With DFT-HSE06, we obtain for RePt$_3$ in I4/mmm a Debye temperature from elastic wave velocities of 363.6 K.
With DD-r2SCANH, we obtain for SrO$_2$ in Immm a calculated direct gap E$_g$,dir of 6.124 eV.
Calculations on CoNi$_2$Al in R$\bar{3}$m with DFT-r2SCAN yield a wavenumber of the lowest-lying optical phonon at the Brillouin zone centre (negative if imaginary) of 94.41 1/cm.
With PET-MAD-S 1.6 (machine-learned potential), we obtain for Nb$_3$Ru$_2$Cu in P4/mmm a V/N of 15.5 A^3/atom.
Calculations on Fe$_6$Al$_3$VSi$_2$ in Cmmm (+1.6% strain along the [001] axis, no transverse cell relaxation) with PET-OMat-S (machine-learned potential) yield a wavenumber of the lowest-lying optical phonon at the Brillouin zone centre (negative if imaginary) of 181.4 1/cm.
Calculations on YSc$_2$GaN$_4$ in Pmmm with mBJ yield a calculated band gap of 1.52 eV.
Calculations on Pb$_2$CuS$_3$ in Immm with DFT-r2SCAN yield a density of states within about 0.2 eV of the Fermi energy of 0.144 states/eV per atom.
Calculations on half-Heusler TaIrGe (under biaxial strain of +1.6% in the (110) plane) with DFT-r2SCAN yield a volumetric mass density of 13.56 g/cm3, an average distance from each atom to its closest neighbor of 2.593 Å, a shortest Ta nearest-neighbour distance of 2.593 Å, a d$_{max}$ from Ta to its first coordination shell of 2.623 Å and a strain component in the direction normal to (110) of -1.442 %.
Calculations on ordered HgS$_{0.8}$Te$_{0.2}$ in I$\bar{4}$m2 with DFT-r2SCAN yield a V/N of 27.8 A^3/atom.
Calculations on CdPt$_2$In in Pmm2 with DFT-PBEsol yield a V/N of 17.0 A^3/atom.
With SevenNet-0 (machine-learned potential), we obtain for Fe$_3$As$_2$ in P$\bar{3}$m1 a C$_{44}$ of 16.02 GPa, a ν (Hill average) of 0.432, an isotropic aggregate V$_P$ of 4.120 km/s, a shear sound speed (polycrystalline) of 1.425 km/s and a Debye temperature from elastic wave velocities of 201.4 K.
With Stillinger-Weber (force field), we obtain for ordered Cd$_{0.8}$Hg$_{0.2}$S$_{0.2}$Se$_{0.8}$ in R3m (under biaxial strain of -0.8% in the (0001) plane) a wavenumber of the lowest-lying optical phonon at the Brillouin zone centre (negative if imaginary) of 36.71 1/cm.